DFT results

rev-vdW-DF2 run on the reaction Rh(acac)(CO)* → Rh(CO)* + acac* on Rh(111), acac: acetylacetonate finished: TS Rh···O distance (bond cleavage) = 2.71 Å, magnitude of the TS imaginary frequency with the slab atoms held fixed = 33 cm-1, total net Bader charge of the adsorbed species in the TS geometry = -0.43 e, zero-point energy correction to the forward activation energy = -0.03 eV